1. Cs₄HfZrI₇Br₅ [P1]: r²SCAN (remark: doubtful: it includes the strain energy of another functional's geometry) excess enthalpy over a mechanical mixture of R-3m Cs₄HfZrI₁₂ and R-3m Cs₄HfZrBr₁₂ 5.869 meV atom⁻¹